* V_Si near the nitrided SiO$_2$/4H-SiC interface on the polar faces, 1.3 Å into the 4H-SiC from interface 2, the C face, (000-1), of 4H-SiC against nitrided SiO2, at a site bonded to 2 C + 2 N: HSE06 (remark: one site in one model; the defect moves or rebonds away from this site; includes a wider rearrangement of the stack; not converged with the cell's size; this method missed its lab check) transition level above valence band of 4H-SiC (+2/0) 1.59 eV, transition level below conduction band of 4H-SiC (+2/0) 1.55 eV, transition level above valence band of amorphous SiO2 (+2/0) 3.87 eV, transition level below conduction band of amorphous SiO2 (+2/0) 3.60 eV